Formula, Space group, Method, Remark, Heat of formation [eV per atom], experimental value
SrSb2O4, "C2/m, monoclinic", vdW-DF-C09, doubtful: it relaxed to a cell whose proportions differ from the given one's by over 8%, -2.0, -
ordered Mg0.25Cd0.25Zn0.5O, "P3m1, trigonal", r2SCAN+D3(BJ), -, -1.8, -
CoAg2Cu, "P4/mmm, tetragonal", DFT-LDA, doubtful: it includes the strain energy of another functional's geometry, 0.3, -
NiSn, "Cmcm, orthorhombic", BEEF-vdW, -, -0.2, NiSn (phase not stated): formation enthalpy = -62.7 kJ/mol (298 K)
RhCu2Al4, R-3m, HSE06 hybrid DFT, -, -0.5, -
HfBC, P63/mmc, HSE06 hybrid DFT, doubtful: it includes the strain energy of another functional's geometry, -0.3, -
ZrFeRhGa, F-43m, MACE-MPA-0 (machine-learned potential), -, -0.5, -
Zr2SSe2Te, P3m1, r2SCAN+rVV10, -, -1.5, -
LuScV2O8, "I-4m2, tetragonal", HSE06 hybrid DFT, -, -3.1, -
MoCu4, I4/m, PET-OMat-S (machine-learned potential), -, 0.3, -
Sr3CaAu4P4, C2/m, r2SCAN+SOC, -, -1.0, -
Ca8Cu3Ag, "P422, tetragonal", r2SCAN meta-GGA, -, -0.1, -